DFT results

Q: What does DFT (r2SCAN) give for BaLaAlTiO$_6$ [R3m]?
A: The net spin moment is 0.00 Bohr magnetons per atom.

Q: What does the learned potential PET-MAD, at its own relaxed structure and not DFT's give for RbPd2H2 [P4/mbm]?
A: The volume V after geometry optimisation with a machine-learned force field is 17.06 A^3/atom, the formation energy ΔE$_f$ with structures relaxed and evaluated by a machine-learned interatomic potential is -0.227 eV atom⁻¹ and the machine-learned force field energy above the hull of competing phases at MLFF-optimised geometries is 17 meV atom⁻¹.

Task: estimate the DFT (PBE) result for NbRh [P4/mmm].
Answer: crystallographic density D$_x$ 10.24 g/cc, E$_{compound}$ − E$_{competing}$ phases -14 meV atom⁻¹, cohesive energy E$_c$ 6.78 eV atom⁻¹ and DOS(E$_F$) 0.85 per eV per atom

Q: What does DFT (r2SCAN) give for ZnMn$_3$O$_6$ [R3]?
A: The atomic volume is 9.8 A^3/atom.

Task: estimate the hybrid DFT (HSE06) result for Li$_2$B$_4$O$_7$ [C2].
Answer: theoretical energy band gap 6.82 eV
Experimentally, Li2B4O7 (I41cd) has an optical gap of 7.3 eV (absorption edge).

Q: What does DFT (r2SCAN) give for NaHSe [Ama2]?
A: The atomic volume is 22.0 A^3/atom.

Q: What does DFT (r2SCAN) give for Ba2Ca3Si7 [P-62m]?
A: The E$_f$ is -0.53 eV atom⁻¹.

Task: estimate the DFT (r2SCAN) result for LaBe$_2$H$_7$ [R$\bar{3}$].
Answer: E$_f$ -0.30 eV atom⁻¹

Q: What does DFT (r2SCAN) give for KNa5Nb2O8 [Pm]?
A: The net spin moment is 0.00 Bohr magnetons per atom.

Task: estimate the hybrid DFT (HSE06) result for ZnHfO$_3$ [R$\bar{3}$].
Answer: theoretical minimum direct energy gap 5.99 eV

Task: estimate the r2SCAN+U fit to orders, Monte Carlo result for LiCrVF$_6$ [P$\bar{3}$1c] (transition: Curie).
Answer: Curie temperature from energy mapping 68 K

Task: estimate the DFT (PBEsol) result for EuMg$_2$As$_2$ [P$\bar{3}$m1].
Answer: energy to promote an f electron to empty band states (Hubbard-I limit) 1.5 eV

Q: What does r2SCAN+rVV10 give for CaMg$_2$AsP [P3m1]?
A: The E$_f$ is -1.14 eV atom⁻¹.

Q: What does hybrid DFT (HSE06) give for Ba2HgAs2 [Cmc21]?
A: The theoretical minimum direct energy gap is 0.64 eV.

Q: What does r2SCAN+U give for SrVO$_3$ [I4/mcm]?
A: The theoretical energy band gap is 0.09 eV.

Task: estimate the DFT (r2SCAN) result for LaTh$_2$FeSb$_6$ [C2].
Answer: net spin moment 0.00 Bohr magnetons per atom